Simulation summary

When a N atom occupying an O lattice site ($\mathrm{N_{O}}$) in ilmenite-type lithium metaarsenate [R$\bar{3}$] (1 in 24) is calculated with DFT (PBEsol), the substitution energy E$_{sub}$ is 4.65 eV.

We ran DFT (PBEsol) on a (11-20) film of AlBN$_{2}$ (about 7 Å thick (on the ordered crystal's own axes), with Sc for the outermost Al) and found that its conduction band minimum below the vacuum level is 1.33 eV.

When the (10$\bar{1}$0) face of α-titanium [P6$_{3}$/mmc] (15.1 Å film) is calculated with DFT (PBEsol), the surface energy γ is 2.23 J/m2. Experiment gives Ti (P63/mmc) a mean surface energy of 1.7 J/m².

When cubic In$_{3}$N$_{4}$Y [Pm$\bar{3}$m] is calculated with PW91, the N(E) within ~0.4 eV of E$_{F}$ is 0.042 states/eV per atom.

When Heusler Co$_{2}$MnSi [Fm$\bar{3}$m] is calculated with DFT-LDA, the net spin moment is 1.25 Bohr magnetons per atom. In experiments on it, the saturation moment per atom is 1.24 μB (L2_1).

We ran DFT-LDA on orthorhombic Br$_{4}$Hf$_{2}$N$_{4}$TiZr [Fmm2] (remark: doubtful) and found that its directionally averaged hole effective mass (harmonic mean) is 0.506 m0.

When the (110) face of cubic GePb [F$\bar{4}$3m] (13.6 Å film) is calculated with DFT-LDA, the WF is 4.39 eV.

We ran DFT-LDA on Zr substituting for Bi in Li2NbBiO6 [R3] (1 in 4) and found that its highest spin moment of any atom is 0.107 μB.

When a neutral vacancy on the Ta sublattice ($\mathrm{V_{Ta}}$) in rhombohedral B$_{2}$TaZr [R$\bar{3}$m] (28-atom cell) is calculated with DFT (PBE), the average nearest-neighbor outward relaxation at the defect site is -0.110 Å and the maximum change in position of a host atom is 0.116 Å.

We ran DFT (PBE) on trigonal AlInN$_{3}$Sc [P3m1] and found that its calculated width of the largest electronic gap close to E$_{F}$ is 1.662 eV and its calculated HOMO-LUMO energy gap ΔE$_{HL}$ is 1.662 eV.

When orthorhombic HfSiTe$_{4}$ [Cmc2$_{1}$] is calculated with AM05, the calculated minimum direct energy gap is 0.538 eV.

When a sheet of Bi2Br3I3 [Cm] (2 layers) is calculated with PBE0@PBE (remark: doubtful), the conduction band minimum below the vacuum level is 3.46 eV.

We ran CHGNet 0.3.0+D3(BJ) (machine-learned potential) on BiSbTe3 [R3m] and found that its average volume per atom is 32.5 Å^3/atom.

We ran MS2 on the (11$\bar{2}$0) face of CuPt-ordered Ga$_{0.5}$Al$_{0.5}$As [R3m] (8.0 Å film) (remark: doubtful: it includes the strain energy of another functional's geometry) and found that its surface energy γ is 0.79 J/m2.

We ran DFT-LDA on a (100) film of tricopper antimonide (about 9 Å thick) and found that its calculated bandgap is 0.00 eV.

When an I atom occupying a S lattice site ($\mathrm{I_{S}}$) (6-fold site) in a sheet of antimony(III) sulfide (under -0.5% of biaxial strain in its plane, 16.7% I) is calculated with WC (remark: doubtful), the net spin magnetisation per cell is 0.206 μB and the highest spin moment of any atom is 0.044 μB.

We ran DFT (PBE) on the (11$\bar{2}$0) face of trigonal CdSSeZn [P3m1] (6.2 Å film) and found that its surface energy γ is 0.30 J/m2.

When the neutral H interstitial ($\mathrm{H_{i}}$) in monoclinic ordered Hf$_{0.5}$Ti$_{0.5}$O$_{2}$ [P2$_{1}$/m] (24-atom cell) is calculated with DFT (PBE), the calculated width of the largest electronic gap close to E$_{F}$ is 3.120 eV and the calculated HOMO-LUMO energy gap ΔE$_{HL}$ is 0.000 eV. Experimentally, Hf0.5Ti0.5O2 (orthorhombic, Pbcn) has an optical gap of 3.42 eV (film, as deposited, indirect allowed transition, XPS Hf:Ti 0.48:0.52, optical absorption).

When a P atom occupying a Sb lattice site ($\mathrm{P_{Sb}}$) in tetragonal ordered AlAs$_{0.5}$Sb$_{0.5}$ [P$\bar{4}$m2] (1 in 8) is calculated with PET-OMat-S (machine-learned potential), the substitution energy E$_{sub}$ is -0.95 eV.

When the neutral V_In defect in hexagonal AlGaIn2O6 [P-6m2] (supercell of 30 atoms) is calculated with DFT (PBEsol), the average nearest-neighbor outward relaxation at the defect site is 0.245 Å and the maximum change in position of a host atom is 0.265 Å.

When the (11$\bar{2}$0) face of trigonal ordered MgS$_{0.5}$Se$_{0.5}$ [P3m1] (4.1 Å film) is calculated with DFT (PBE), the calculated bandgap is 3.28 eV.

We ran DFT (PBEsol) on the (010) face of monoclinic Al$_{3}$AsGa$_{2}$P$_{4}$ [Cm] (7.8 Å film) and found that its average nearest-neighbor distance is 2.345 Å, its extent of the slab's atomic coordinates along the surface normal is 6.530 Å and its minimum atomic pair distance r$_{min}$ is 2.318 Å.

When tetragonal ordered AlAs$_{0.5}$P$_{0.5}$ [P$\bar{4}$m2] is calculated with DFT (PBEsol) (remark: doubtful: it includes the strain energy of another functional's geometry), the ΔH$_{mix}$ relative to AlAs (F$\bar{4}$3m) and AlP (F$\bar{4}$3m) is 6.468 meV atom⁻¹.

When a S atom occupying a N lattice site ($\mathrm{S_{N}}$) (site 3 of 4) in tetragonal HfN$_{7}$Ti$_{6}$ [I4/mmm] (7.14% S) is calculated with r2SCAN meta-GGA, the a-axis length is 3.016 Å, the cell length c is 32.17 Å, the average distance from the dopant site to its 6 nearest neighbors is 2.507 Å and the volume change per atom is 5.780 %.